{"compound": "CdSbP", "space_group": "C2", "system": "+1% uniaxial strain along [100]", "method": "DFT-r2SCAN", "lowest optical phonon at the zone centre (negative if imaginary) [cm⁻¹]": 49.24}
{"compound": "Al4SiC4", "space_group": "P63mc", "system": "+0.75% uniaxial strain along [11-20]", "method": "DFT-r2SCAN", "lowest optical phonon at the zone centre (negative if imaginary) [cm⁻¹]": 84.74, "mean electronic relative permittivity": 7.148, "long-wavelength refractive index (mean over directions)": 2.674}
{"compound": "C1 Ge7", "space_group": "Amm2", "system": "ε_biax = +1.6% in the (001) plane, all other strains zero", "method": "PET-MAD-S 1.6 (machine-learned potential)", "lowest optical phonon at the zone centre (negative if imaginary) [cm⁻¹]": 65.89}
{"compound": "Ag2 F5 Sc1", "space_group": "Immm", "system": "at p = 3 GPa", "method": "DFT-PBEsol", "lowest optical phonon at the zone centre (negative if imaginary) [cm⁻¹]": 66.94, "mean electronic relative permittivity": 3.245, "long-wavelength refractive index (mean over directions)": 1.801}
{"compound": "Ge1 In2 O6 Zn1", "space_group": "P-3m1", "method": "MACE-MPA-0+D3(BJ) (machine-learned potential)", "lowest optical phonon at the zone centre (negative if imaginary) [cm⁻¹]": -32.71}
{"compound": "Hf2 Se4 Te2 Ti1", "space_group": "P3m1", "method": "r²SCAN+D3(BJ)", "lowest optical phonon at the zone centre (negative if imaginary) [cm⁻¹]": 17.53}
{"compound": "Hg2 S5 Se1 Zn4", "space_group": "R3m", "method": "CAM-B3LYP", "lowest optical phonon at the zone centre (negative if imaginary) [cm⁻¹]": 25.61}
{"compound": "Ge8 Pb1 Si3", "space_group": "P3m1", "method": "DFT-PBEsol", "lowest optical phonon at the zone centre (negative if imaginary) [cm⁻¹]": 29.00}